compound & system & theory & remark & adsorption energy before reaction (negative if bound) [eV] & reaction energy (from the separated reactants to the separated products) [eV] & reaction energy (from the separated reactants to the adsorbed products, before desorption) [eV] & desorption energy of the gaseous product [eV] \\
\hline
otherwise hydrogen-covered GaN (0001) face with a single Mg atom incorporated at the closest equivalent outermost-layer site not directly bonded to the reaction center & reaction NH3(g) + CH3* → NH2* + CH4(g) (exchange with a surface group; the molecule's H atom bonds to the surface group's C atom, and the rest of the molecule stays on the surface) at a surface Ga atom, H adatoms at 0.75 per surface atom, one of them on an adjacent Ga, 1.05 nm² cell & rev-vdW-DF2//r²SCAN+rVV10 & not checked against measurements; other bonds change too; the surface rearranged as it relaxed & -0.44 & -0.57 & -0.64 & 0.07 \\